DFT results

AlH2(CH2CHCH2) on the Al/Rh-terminated (110) surface of RhAl; rev-vdW-DF2; shortest Al–Rh bond length between adsorbate and surface: 2.44 Å; minimum Al(ads)-Al(surf) bond distance: 2.89 Å; shortest H–Rh bond length between adsorbate and surface: 1.65 Å; maximum Al-C bond length within the adsorbate: 2.48 Å; longest intra-adsorbate C-C bond length: 1.49 Å; aluminum–hydrogen bond length in the adsorbate: 2.01 Å
the gas-phase dissociation SeO2Cl → SeOCl + O; B2GP-PLYP-D3(BJ)//ωB97X-D3(BJ) (remark: not checked against measurements); D_0: 2.37 eV
the reaction P2* → 2 P* on Si-terminated tetragonal MoSi2(112); r²SCAN+rVV10//rev-vdW-DF2 (remark: not checked against measurements; the surface itself rearranges); reaction energy for separately adsorbed reactants and products: -0.27 eV
free-standing (101) slab of tetragonal (P42/nmc) ZrO2 with 6 cation layers, indexed to lattice parameters 3.6, 3.6 and 5.2 Å, clean slab, each 45 Å² surface cell containing 1 O vacancy and 2 Al on outermost-layer Zr sites; r²SCAN on r²SCAN+rVV10 geometries (remark: not checked against measurements); solution energy E_sol with respect to α-alumina and monoclinic ZrO2: 0.558 eV per Al; dopant-induced shift in the vacuum-level step ΔE_vac (dopant side minus far side): 0.08 eV
Mn substituting for Al at the (211) twin boundary in θ-CuAl2, substituting on the most open Al site, one solute atom per 0.74 nm²; r²SCAN (remark: not checked against measurements); segregation energy relative to a substitutional site in bulk CuAl2 (negative = favorable segregation): -0.13 eV
the transition state of the gas-phase reaction HfCp2Cl2 + SiF(OH)(OSiH3)2 → Hf(OSiF(OSiH3)2)CpCl2 + CpH, singlet path; second reactant: a molecular model of a silanol beside a fluoride; surface modeled: silica; ωB97X-D3(BJ); Hf···C separation in the bond undergoing cleavage: 2.54 Å; bond order (Mayer) of the Hf–C bond undergoing cleavage: 0.78; H···O separation in the bond undergoing cleavage: 1.27 Å; bond order (Mayer) of the H–O bond undergoing cleavage: 0.33; Hf···O separation in the nascent bond: 2.10 Å; Mayer's bond order for the nascent hafnium-oxygen bond: 0.59
amorphous SiO2 with 4.1×10¹⁴ OH/cm², reaction O-H* + HfCpCl3 → O-Hf(C5H5)Cl2* + HCl (HfCpCl3 = trichloro(cyclopentadienyl)hafnium) at a full inhibitor layer of (dimethylamino)trimethylsilane (bound by SiMe3(NMe2) + H* → SiC3H9* + C2H7N; 2.8 per nm²), less one molecule per cell,, lateral cell area 1.45 nm², under 10 Pa of gas; transition-state theory on r²SCAN+rVV10 (remark: not checked against measurements; one patch of a glass that a learned potential made; the slab has a lower form; with estimated vibrations); log10 of the site-normalised net rate (s⁻¹) at 150 °C, parallel reactions not considered: -1.9; log10 of the site-normalised net rate (s⁻¹) at 250 °C, parallel reactions not considered: -1.9; log10 of the site-normalised net rate (s⁻¹) at 350 °C, parallel reactions not considered: -1.9
the reaction Zn(C2H5)F* → ZnF* + C2H5* on Ru(0001); RPBE//rev-vdW-DF2 (remark: this method puts whole depositions too far uphill); reaction energy for separately adsorbed reactants and products: -0.50 eV
electron-impact fragmentation of IrCl3(OH) gas into the cation IrCl2(OH)⁺ and the atomic anion Cl⁻; CCSD(T)//ωB97X-D3(BJ) (remark: not checked against measurements); thermochemical reaction threshold ΔE(0 K): 7.89 eV
alpha-Al2O3 (R-3c), La on Al's site, in the growth that favours it most, with chemical potentials relative to the elements of -1.62 eV for La and -0.1 eV for Al; r²SCAN with HSE06 band edges (remark: not converged with the cell's size; the defect may not keep this charge in a larger cell; not checked against measurements); defect formation energy ΔHD,q (q = -1, EF = EV): 14.05 eV
ZnO (P63mc), Hg on Zn's site at the I1 stacking fault on (0001), charge 0; PBEsol on r²SCAN geometries (remark: not checked against measurements); segregation energy at the site closest to the fault plane (negative = bound): -0.031 eV
NaCl-type lanthanum monosulfide, r²SCAN geometry; r²SCAN+SOC + Boltzmann transport with a constant relaxation time (remark: the same calculation in r2SCAN missed its lab check on Hall coefficients for a constant mean free path; without dispersion, so weakly bound layers or chains may lie too far apart); weak-field ordinary Hall coefficient at 295 K: -2.83 ×10⁻¹⁰ m³/C
gaseous SbCl2(NHMe), name: dichloro(methylamido)antimony; ωB97M-V without VV10//ωB97X-D3(BJ); magnitude of the dipole moment: 3.10 D
amorphous GaZnO_x (Ga/Zn = 1/1), Ga atom (neighbours O at 1.78, 1.84 and 1.91 Å; H at 1.67 Å; nearest metal Zn at 2.90 Å; 1.67 Å from the defect) at an O vacancy holding one H (charge -1; as H on metal; the missing O was bonded to 2 Ga and 2 Zn; nearest metals Zn at 1.9 Å, Ga at 2.1 Å, Ga at 2.1 Å, Zn at 2.2 Å and Zn at 3.2 Å); LAK on r²SCAN geometries (remark: such values missed their lab check; a learned potential made the glass; metals trap two of the electrons, and in HSE06 such forms are almost never as stable as charge +1; the sign means little, as η is near 1); nuclear quadrupole coupling constant C_Q of ⁷¹Ga: 21.8 MHz; EFG asymmetry parameter η: 0.99
wet-etch step in which HF in water breaks the Sc-O bond of the Sc2O3 cluster model Sc(OH)2(H2O)-OSc(OH)2(H2O), microsolvated by 3 additional H2O, etchant at 1 M, associative route (new group binds the metal first), not the lowest identified; ωB97M-V/SMD//B3LYP-D4 (remark: this method missed its lab check; the metal has fewer neighbors than in many solids, so may react far more easily than its film; the metal may hold too few waters; ωB97M-V's barriers on metals are below measured ones; forms with a further bridge, which can be much lower, were left out); effective activation Gibbs energy at 25 °C (maximum rise above the lowest preceding minimum, reactants included): 55.1 kJ/mol
amorphous silicon oxycarbide with 9% C and no H (modelled as Si42C10O64), one NH3 molecule, at one cell's lowest site, centred 2.42 Å from the nearest atom of the undisturbed glass, closest contact N to Si 2.03 Å, at rest; r²SCAN+rVV10 (remark: the glass is a bond-switching model; for the intact gas, which may also react with the glass); rigid-host harmonic ω_max of the guest: 3550 cm^-1; 2nd highest harmonic frequency from the guest-only partial Hessian: 3540 cm^-1; 3rd highest harmonic frequency of the guest (host atoms fixed): 3430 cm^-1; 4th highest harmonic frequency from the guest-only partial Hessian: 1630 cm^-1; 5th highest harmonic frequency from the guest-only partial Hessian: 1610 cm^-1; 6th highest harmonic frequency from the guest-only partial Hessian: 1310 cm^-1
MoO2Cl2 on Si(110) terminated by one H atom per surface Si atom, coverage 0.80 per nm², reacted: MoO2HCl2 (with H from the surface, on Si); HSE06-D3//r²SCAN+rVV10 (remark: not checked against measurements; other products may be lower); adsorption energy of the reacted state relative to the gas-phase molecule (negative if exothermic): -0.77 eV
4H-silicon carbide, Ir_Si, h configuration on the Si sublattice, M(q = -1) = 2 μ_B, M(q = -2) = 3 μ_B; HISS; offset ΔQ of the potential energy curve minima for charge states -1 and -2: 0.67 amu^½ Å; maximum atomic displacement between charge states -1 and -2: 0.07 Å
gas-phase release of a singly charged fluorine cation from HfF2Cl⁺ to form HfFCl; ωB97M-V//ωB97X-D3(BJ) (remark: not checked against measurements); dissociation energy (T = 0 K): 16.18 eV
gallium(III) nitride, Mg_i, +2 charge state, 1 × 10²⁰ defects per cm³, excluding scattering by free carriers, isotropic average; r²SCAN + T-matrix and Boltzmann transport (remark: this method missed its lab check on dopants that give free carriers; the defect's scattering is probably a little low); phonon thermal conductivity at 300 K including only the defect's force-constant perturbation and not its mass: 124 W/(m·K)
gaseous ReMe3, name: trimethylrhenium; ωB97M-V//ωB97X-D3(BJ); Re 5d weight in the excess-electron MO of the relaxed anion: 58 %; Re 6s weight in the excess-electron MO of the relaxed anion: 31 %; residual weight of the relaxed anion's extra-electron orbital after projecting out the occupied free-atom shells: 4 %; root-mean-square radius of the excess electron's orbital at the optimized anion geometry: 1.9 Å
rhodium ditelluride (Pa-3), r²SCAN geometry; r²SCAN; Sharvin conductance per unit area through the (001) plane: 0.499 ×10¹⁵ S/m²; Sharvin conductance per unit area through the (110) plane: 0.508 ×10¹⁵ S/m²; Sharvin conductance per unit area through the (111) plane: 0.495 ×10¹⁵ S/m²
Cd3Lu (Cmcm), r²SCAN meta-GGA geometry, axes labelled b, a, c from longest to shortest; r²SCAN+SOC + Boltzmann transport with a constant relaxation time (remark: the same calculation in r2SCAN missed its lab check on Hall coefficients for a constant mean free path; the mean Hall coefficient's sign depends on the scattering that is assumed); ordinary RH (B ∥ a, B → 0, 295 K): -1.16 ×10⁻¹⁰ m³/C; low-field ordinary Hall constant at 295 K for a field applied along the b direction (positive if hole-like): -0.557 ×10⁻¹⁰ m³/C; RH (ordinary, B → 0, B ∥ c, T = 295 K, negative if electron-like): -0.191 ×10⁻¹⁰ m³/C; direction-averaged initial slope dρ_H/dB of the ordinary Hall resistivity at 295 K (negative if electron-like): -0.637 ×10⁻¹⁰ m³/C
a-InGaZnO (In:Ga:Zn = 5:1:6), O atom (neighbours In at 2.08 Å (which has 5 O), Ga at 2.09 Å (5 O), In at 2.12 Å (5 O), Zn at 2.14 Å (5 O)), pristine structure from quench run 4, 1 eV line broadening, absolute energy scale set by the measured peak of ZnO; r²SCAN with a full core hole (remark: such values missed their lab check; a learned potential made the glass); E_onset (O K-edge, σ = 0.25 Mb): 532.04 eV; absorption-weighted mean photon energy ⟨E⟩ at the O K edge from 528 to 548 eV: 538.41 eV; E_peak (O K-edge XAS, peak 1 of 4): 534.5 eV; O K-edge absorption peak energy (2nd of 4 peaks): 538.2 eV; oxygen K-edge NEXAFS peak position (3rd peak out of 4): 539.8 eV; E_peak (O K-edge XAS, peak 4 of 4): 544.5 eV
polar orthorhombic (Pca21) HfO2 with Si on 6.25% of the cation sites and uncompensated vacancies on 1.56% of the O sites, stress-free, one quasi-random Hf30Si2O63 cell, uniform polarization reversal through the tetragonal structure; r²SCAN+rVV10 (remark: not checked against measurements; the tetragonal structure is distorted); polarisation switching barrier: 47.4 meV per formula unit; energy of the switched state relative to the initial state, with the dopant sites unchanged: 31.7 meV per formula unit; Psp (half the switching charge along c): 44.7 μC cm⁻²
Ga–Ru pair (neutral atoms, isolated), for the lowest-energy unrestricted determinant found; scalar-relativistic LDA (remark: unlike r2SCAN's); N↑ − N↓ at 0.45 Å separation: 1
V_O–N complex near the a-HfO2/a-In3GaZn2O8 interface, distance from interface 1 into the amorphous In3GaZn2O8: 0.5 Å; TASK (remark: one site in one model; the glass itself may hold the carrier; includes a wider rearrangement of the stack; the same calculation in HSE06 missed its lab check); E(+3/0) − EV, with EV of amorphous In3GaZn2O8: 0.74 eV; E(0/-1) − EV, with EV of amorphous In3GaZn2O8: 0.91 eV
NiSi2 (Fm-3m), stoichiometric crystal; RPBE + transition-state theory with r²SCAN vibrations (remark: the same calculation in r2SCAN missed its lab check on diffusion in compounds; which defect holds an off-stoichiometry is unsure; leaves out a mechanism that could be faster); -d ln D/d(1/kBT) at 300 °C, D being the net-transport (not tracer) diffusivity of Ni: 2.66 eV; lg D of Ni at 100 °C, mass-transport diffusivity rather than tracer diffusivity, D in cm² s⁻¹: -34.8; lg D of Ni at 300 °C, mass-transport diffusivity rather than tracer diffusivity, D in cm² s⁻¹: -22.4; lg D of Ni at 400 °C, mass-transport diffusivity rather than tracer diffusivity, D in cm² s⁻¹: -18.9
RhCl(PF3)2 adsorbed on Rh(111) precovered with 3.8 NH per nm², 1.57 nm² cell; rev-vdW-DF2 (remark: it may split as it lands); net Bader charge of the adsorbate: -0.49 e; change in work function due to adsorption: 0.67 eV; top harmonic vibrational frequency of the adsorbed species: 826 cm^-1
amorphous In-Ga-Zn oxide (In:Ga:Zn = 4:1:1), O atom (bonded to 4 In at 2.07 to 2.20 Å), defect-free, quenched sample 1; LAK on r²SCAN geometries (remark: such values missed their lab check; a learned potential made the glass; the sign means little, as η is near 1); C_Q(¹⁷O): 0.89 MHz
gas-phase DEA reaction CH2SH + e⁻ → H2CS + H⁻, parent molecule: sulfanylmethyl radical; B2GP-PLYP-D3(BJ)//ωB97X-D3(BJ) (remark: not checked against measurements); thermochemical reaction threshold ΔE(0 K): 1.31 eV
reaction ring-C6* → chain-C6* on Al/Sc-terminated Al3Sc(111), chain-C6: a chain of bare carbon atoms, ring-C6: a ring of bare carbon atoms; rev-vdW-DF2 (remark: this method missed its lab check); activation barrier relative to the adsorbed reactant: 1.44 eV